{"formula": "α-cristobalite SiO2(101) with 4.9 single silanols per nm²", "case": "O atom (in C6H19GaHfN3O2; bonded to Ga and Hf) of the adsorbed product of the step Ga-O-H* + Hf(NMe2)4 → Ga-O-Hf(NMe2)3* + HNMe2 (earlier: GaMe3 binds at O-H and loses Me as CH4, then H2O replaces the grafted group's Me with OH, releasing CH4 (twice)), coverage 0.61 per nm²", "xc": "HSE06 ΔSCF on r²SCAN+rVV10 geometries", "remark": "its lab check passed, but had no case like this; the product may have lower forms", "O 1s binding energy (referenced to the vacuum level of the adsorbate-free surface, calibrated to one measured line) [eV]": 536.03, "binding energy offset of the oxygen 1s photoemission peak from the substrate's own peak [eV]": -1.92}